DFT results

hydroxylated (111) surface of bixbyite In2O3 with 3.4 bridging OH groups per nm², following adsorption of 2.3 HF per nm², 1.78 nm² slab cell; r2SCAN+rVV10 (remark: a rebuilt layer, which a real surface needn't reach; from a provisional projection); average O-In back-bond ICOHP before surface modification (bonds that stay intact, surface O that receives 1 added H): -3.93 eV; average O-In back-bond ICOHP after surface modification (unbroken bonds, surface O with 1 added H): -3.01 eV
initially unpassivated InP(110) with chlorine adsorbed to an areal density of 2.7 atoms/nm², 1.47 nm² slab cell; r2SCAN+rVV10 (remark: a rebuilt layer, which a real surface needn't reach; from a provisional projection); average P-In back-bond ICOHP before surface modification (bonds that stay intact, surface P that receives 1 added Cl): -5.07 eV; average P-In back-bond ICOHP after surface modification (unbroken bonds, surface P with 1 added Cl): -3.86 eV